DFT results

Q: What does DFT-LDA give for neutral interstitial hydrogen (Hᵢ) in Ni₂PO₅ in Fddd (supercell size: 32 atoms, reference: pure elements) (remark: doubtful: it includes the strain energy of another functional's geometry)?
A: The defect formation enthalpy ΔHf is -0.5 eV.

Task: estimate the vdW-DF2 result for neutral tantalum on the molybdenum site (TaMo) (site 2 of 2) in Mo₂Ta₂S₇Te in P3m1 (supercell size: 36 atoms, reference: pure elements) (remark: doubtful: it includes the strain energy of another functional's geometry).
Answer: defect formation enthalpy ΔHf -0.4 eV

Q: What does mBEEF give for neutral sulfur on the hafnium site (SHf) in a sheet of TiHf₂S₆ (supercell size: 36 atoms, reference: pure elements) (remark: doubtful: it includes the strain energy of another functional's geometry)?
A: The defect formation enthalpy ΔHf is 6.8 eV.

Q: What does DFT (PBEsol) give for a neutral germanium vacancy defect (VGe) (site 3 of 3) in PdPt₃Ba₂Ge₄ in P4̄m2 (supercell size: 30 atoms, reference: pure elements)?
A: The defect formation enthalpy ΔHf is 1.7 eV.

Task: estimate the N12 result for a neutral Si vacancy (4-fold site) in Ca2Pt4GaSi3 in P-4m2 (40-atom cell, from the pure elements) (remark: doubtful: it includes the strain energy of another functional's geometry).
Answer: defect formation enthalpy ΔHf 1.6 eV

Q: What does HSE06 hybrid DFT give for a neutral aluminum vacancy defect (VAl) in AlLiSi in F4̄3m (supercell size: 48 atoms, reference: pure elements) (remark: doubtful: it includes the strain energy of another functional's geometry)?
A: The defect formation enthalpy ΔHf is 3.4 eV.

Task: estimate the PET-OMAD-S (machine-learned potential) result for a neutral tin vacancy defect (VSn) in SnInAg₅ in P4/mmm (supercell size: 28 atoms, reference: pure elements).
Answer: defect formation enthalpy ΔHf 1.4 eV

Task: estimate the r2SCAN+D3(BJ)-ATM result for a neutral Cd vacancy (site 2 of 4) in Cd4Zn2S5Te in Cm (24-atom cell, from the pure elements) (remark: doubtful: it includes the strain energy of another functional's geometry).
Answer: defect formation enthalpy ΔHf 4.0 eV

Task: estimate the r2SCAN+D4 result for a neutral Sr vacancy (site 2 of 2) in NaSr2LaS4 in P2/m (32-atom cell, from the pure elements).
Answer: defect formation enthalpy ΔHf 7.9 eV

Task: estimate the DFT (PBEsol) result for a neutral Ga vacancy (site 2 of 2) in Ga2AlN3 in P31m (36-atom cell, from the pure elements).
Answer: defect formation enthalpy ΔHf 7.6 eV

Task: estimate the DFT-LDA result for a neutral cobalt vacancy defect (VCo) in CoCr₂ in I4/mmm (Co-rich case, periodic cell with 27 atoms) (remark: doubtful: it includes the strain energy of another functional's geometry).
Answer: defect formation enthalpy ΔHf 2.9 eV

Q: What does r2SCAN+SOC give for a neutral antimony vacancy defect (VSb) in SnNi₂BaSb in P4/nmm (supercell size: 30 atoms, reference: pure elements) (remark: doubtful: it includes the strain energy of another functional's geometry)?
A: The defect formation enthalpy ΔHf is 2.2 eV.

Task: estimate the GAM result for a neutral Y vacancy in Mg3Y2Co2 in Cmmm (35-atom cell, from the pure elements) (remark: doubtful: it includes the strain energy of another functional's geometry).
Answer: defect formation enthalpy ΔHf 2.2 eV

Task: estimate the rev-vdW-DF2 result for neutral tin on the sulfur site (SnS) (next to 5 Pb) in SnPb₃S₄ in Amm2 (supercell size: 24 atoms, reference: pure elements).
Answer: defect formation enthalpy ΔHf 3.1 eV

Q: What does MS-PBEl give for neutral interstitial hydrogen (Hᵢ) in AlCuF₆ in R3̄ (supercell size: 32 atoms, reference: pure elements) (remark: doubtful: it includes the strain energy of another functional's geometry)?
A: The defect formation enthalpy ΔHf is -1.0 eV.

Q: What does HSE06 hybrid DFT give for neutral platinum on the germanium site (PtGe) in PtZr₆Ge₂ in P31m (supercell size: 27 atoms, reference: pure elements) (remark: doubtful: it includes the strain energy of another functional's geometry)?
A: The defect formation enthalpy ΔHf is 0.5 eV.

Task: estimate the r2SCAN meta-GGA result for neutral carbon on the silicon site (CSi) in Cr₂CeCSi₂ in P4/mmm (supercell size: 24 atoms, reference: pure elements).
Answer: defect formation enthalpy ΔHf 2.1 eV

Task: estimate the DFT (PBEsol) result for neutral tantalum on the phosphorus site (TaP) (site 2 of 2) in NbTaP₂ in Pc (supercell size: 32 atoms, reference: pure elements).
Answer: defect formation enthalpy ΔHf 5.7 eV

Q: What does r2SCAN+D3(BJ)-ATM give for a neutral niobium vacancy defect (VNb) (site 2 of 4) in InNb₁₅ in Pm3̄m (Nb-rich case, periodic cell with 32 atoms)?
A: The defect formation enthalpy ΔHf is 2.7 eV.

Q: What does HSE06 hybrid DFT give for a neutral nitrogen vacancy defect (VN) in NbTaN₂ in P6̄2m (supercell size: 36 atoms, reference: pure elements) (remark: doubtful: it includes the strain energy of another functional's geometry)?
A: The defect formation enthalpy ΔHf is 5.1 eV.

Task: estimate the AM05 result for a neutral Se vacancy (site 2 of 2) in LaMn4Se8 in R-3m (26-atom cell, from the pure elements) (remark: doubtful: it includes the strain energy of another functional's geometry).
Answer: defect formation enthalpy ΔHf 0.9 eV

Task: estimate the r2SCAN meta-GGA result for a neutral La vacancy (site 2 of 2) in La8Si5As in I-4 (28-atom cell, from the pure elements).
Answer: defect formation enthalpy ΔHf 2.9 eV

Q: What does r2SCAN meta-GGA give for a neutral Zr vacancy (site 1 of 2) in Zr3Pd4Sb4 in I-42m (33-atom cell, from the pure elements)?
A: The defect formation enthalpy ΔHf is 4.2 eV.

Task: estimate the MACE-MPA-0 (machine-learned potential) result for a neutral magnesium vacancy defect (VMg) (next to 8 Mg and 4 Pt) in Pt₂Mg₅ in P1̄ (Pt-rich case, periodic cell with 28 atoms).
Answer: defect formation enthalpy ΔHf 0.5 eV

Task: estimate the BLYP result for a neutral aluminum vacancy defect (VAl) in Al₂Cs₂P₂O₉ in P1̄ (supercell size: 45 atoms, reference: pure elements) (remark: doubtful: it includes the strain energy of another functional's geometry).
Answer: defect formation enthalpy ΔHf 12.9 eV

Task: estimate the DFT-LDA result for a neutral titanium vacancy defect (VTi) (site 2 of 3) in Ti₃LiO₆ in R3 (supercell size: 40 atoms, reference: pure elements) (remark: doubtful: it includes the strain energy of another functional's geometry).
Answer: defect formation enthalpy ΔHf 3.6 eV

Task: estimate the DFT-LDA result for neutral interstitial indium (Inᵢ) in GaInBP₃ in Imm2 (supercell size: 30 atoms, reference: pure elements) (remark: doubtful: it includes the strain energy of another functional's geometry).
Answer: defect formation enthalpy ΔHf 0.9 eV

Task: estimate the r2SCAN meta-GGA result for a neutral scandium vacancy defect (VSc) (8-fold site) in Cu₂PtSc₄Mg in R3̄m (supercell size: 32 atoms, reference: pure elements).
Answer: defect formation enthalpy ΔHf 1.7 eV

Task: estimate the HSE06 hybrid DFT result for a neutral sulfur vacancy defect (VS) (site 5 of 9) in W₃Ta₂S₉Se in R3m (supercell size: 45 atoms, reference: pure elements) (remark: doubtful: it includes the strain energy of another functional's geometry).
Answer: defect formation enthalpy ΔHf 2.6 eV

Task: estimate the HSE06 hybrid DFT result for a neutral Zr vacancy (site 1 of 3) in HfZr6N7 in C2/m (28-atom cell, from the pure elements) (remark: doubtful: it includes the strain energy of another functional's geometry).
Answer: defect formation enthalpy ΔHf 2.9 eV

Q: What does MACE-MPA-0 (machine-learned potential) give for neutral interstitial nitrogen (Nᵢ) in Zr₂N₂O in I4/mmm (supercell size: 25 atoms, reference: pure elements)?
A: The defect formation enthalpy ΔHf is 2.2 eV.

Task: estimate the DFT (PBEsol) result for a neutral lanthanum vacancy defect (VLa) (20-fold site) in Ag₂Pt₇La₃ in C2/m (supercell size: 36 atoms, reference: pure elements).
Answer: defect formation enthalpy ΔHf 3.2 eV